Calculations on a Ga atom (neighbours O at 1.82, 1.83, 1.98, 2.01 and 2.22 Å; nearest metal Ga at 2.82 Å; 2.66 Å from the defect) at an O vacancy (charge +2; the missing O was bonded to 3 Ga; nearest metals Ga at 2.4 Å, Ga at 2.7 Å, Ga at 2.8 Å, Ga at 3.0 Å and Ga at 3.0 Å) in amorphous Ga2O3 with r2SCAN ΔSCF (remark: not checked against measurements; a learned potential made the glass; without the cell's charged background, about 0.2 eV higher per unit of positive charge) yield an E$_B$(Ga 2p) − ⟨E$_B$(Ga 2p, defect-free film)⟩ of 0.27 eV.
Calculations on vapor-phase GeH$_2$ insertion into a bond of SiH$_2$I$_2$ producing GeH$_3$SiHI$_2$ with transition-state theory with Eckart tunneling on r2SCAN-D4//ωB97X-D3(BJ) (remark: the same calculation in ωB97M-V missed its lab check on rates; part of the path wasn't followed, so the barrier may be higher; overstated, as the saddle lies below the reactants; may be far slower at low pressure) yield a log₁₀[k$_∞$(100 °C)/(cm³ molec⁻¹ s⁻¹)] of -9.6, a log₁₀[k$_∞$(200 °C)/(cm³ molec⁻¹ s⁻¹)] of -9.8, a log₁₀[k$_∞$(300 °C)/(cm³ molec⁻¹ s⁻¹)] of -10.3 and a log₁₀[k$_∞$(400 °C)/(cm³ molec⁻¹ s⁻¹)] of -10.7.
With r2SCAN ΔSCF, we obtain for an O atom (bonded to 3 Hf at 2.00 to 2.14 Å; 2.7 Å from the defect's centre; 4.3 Å into the monoclinic HfO2(001) from the electrode's outer plane) at Mg on Hf's site (2.9 Å into the monoclinic HfO2(001) from the electrode's outer plane) in a stack of Ti$_3$AlC(001)/m-HfO$_2$(001)/Ti$_3$AlC(001) MIM structure (remark: atoms' shifts narrowly missed their lab check; one small model of the interface; the stack's own moments are left out) a XPS binding-energy shift of O 1s from the same atom's defect-free value of -0.60 eV.
Calculations on one N2 molecule in amorphous phase of Al$_3$O$_3$N (at one cell's bottleneck, in a ring of 5 Al, 1 N and 4 O atoms, centred 1.27 Å from the nearest atom of the undisturbed glass, closest contact N to Al 2.04 Å) with rev-vdW-DF2 on r2SCAN+rVV10 geometries (remark: not checked against measurements; a learned potential made the glass; bonds of the glass change; for the intact gas, which may also react with the glass; the gas is partly an ion, which semilocal DFT favours; one of the path's saddles is unconfirmed, so the barrier may be too low; a lower path may be missing) yield an activation energy for permeation, from the gas phase to the top of the easiest path through the glass of 5.36 eV and a percolation barrier for diffusion through the glass, measured from the deepest site of 2.99 eV.